First-principles data

Ti₂Ru₃O₁₀ (Cmmm, #65) | r2SCAN meta-GGA | maximum atomic magnetic moment μ_max: 0.90 μ_B | magnetic polarization J: 0.00 T | spin polarization ratio at the Fermi energy (absolute value): 1 %
KFeSi₃O₈ (P1̄, #2) | r2SCAN+U | mass per unit volume: 2.70 g/cm^3 | decomposition energy (negative if stable): -20 meV atom⁻¹ [experiment: density = 2.727 g/cm³ (Fe-microcline, 298 K, X-ray diffraction)]
CsNa₂As (012) surface (Pmmn, #59) | r2SCAN+rVV10 | specific surface energy: 0.37 J/m^2
Li₂TaO₃ (Immm, #71) | r2SCAN meta-GGA | theoretical E_gap: 0.00 eV
Na₂Sr₂(O₂)₃ (I2₁3, #199) | HSE06 hybrid DFT | theoretical minimum direct energy gap: 5.21 eV | theoretical SOC-corrected band gap: 5.13 eV
IrSbSi22O48 (C2/m) | r2SCAN0 | E_form: -2.78 eV/atom
GaB₂₆As₂₇ (F4̄3m, #216), H interstitial defect (Hᵢ) | r2SCAN, against HSE06's band edges | E_C − E_D: 1.14 eV | acceptor transition level relative to the valence band maximum: 0.60 eV | energy separation between the deepest defect level and the nearest band edge: 0.60 eV | defect formation energy of interstitial hydrogen in the +1 charge state for E_F at the top of the valence band: 2.60 eV
MnCo5Pt4 (P-1) | r2SCAN meta-GGA | volume: 13.2 Å³ per atom
Ta₇Nb₆Te₂₆ (R3̄c, #167) | r2SCAN+D4 | theoretical E_gap: 0.00 eV
TlTaO₃ (Pm3̄m, #221) | r2SCAN meta-GGA | mass per unit volume: 10.88 g/cm^3 | decomposition energy (negative if stable): 98 meV atom⁻¹ | energy of cohesion: 6.09 eV/atom
Rb₂Ti₂O₅ (C2/m, #12) | r2SCAN meta-GGA | theoretical E_gap: 3.90 eV
CuZnGeO₄ (P2₁/c, #14) | HSE06 hybrid DFT | theoretical minimum direct energy gap: 3.86 eV | mass per unit volume: 5.64 g/cm^3 | decomposition energy (negative if stable): 56 meV atom⁻¹